- elementary step CH3CH2I* ⟶ C2H5* + I* on an Ir(111) surface precovered with hexafluoroacetylacetonate at 1.9 nm⁻², 1.61 nm² cell, hfac: hexafluoroacetylacetonate: optB88-vdW//rev-vdW-DF2 (remark: the same calculation in rev-vdW-DF2 missed its lab check on clean surfaces' barriers; further bonds break past the saddle) transition-state energy relative to the adsorbed reactant 0.38 eV, reverse Ea relative to isolated adsorbed products 1.43 eV
- decomposition of surface-bound cyclopentadienyl into an adsorbed CCHCHCHCH ring and one hydrogen adatom on the aluminum-terminated (10-11) face of Ni2Al3: optB88-vdW//rev-vdW-DF2 (remark: the same calculation in rev-vdW-DF2 missed its lab check; a much lower path may exist) transition-state energy relative to the adsorbed reactant 1.61 eV
- the reaction Ru(C6H6)(chd)* → Ru(cyclo[CH2CHCHCHCHCH])(C6H6)* + H* on Al-terminated RuAl(100) precovered with 16.1 H per nm², 1.61 nm² cell, chd: 1,3-cyclohexadiene: rev-vdW-DF2 (remark: this method missed its lab check on clean surfaces' barriers; DFT didn't follow the whole path) transition-state energy relative to the adsorbed reactant 1.94 eV
- the reaction N2H4* → NH2NH* + H* on Mo(321) precovered with 1.8 acac per nm², 1.67 nm² cell, acac: acetylacetonate: optB88-vdW//rev-vdW-DF2 (remark: the same calculation in rev-vdW-DF2 missed its lab check on clean surfaces' barriers; the layer has a lower arrangement that the search missed) transition-state energy relative to the adsorbed reactant 0.58 eV, reverse Ea relative to isolated adsorbed products 1.69 eV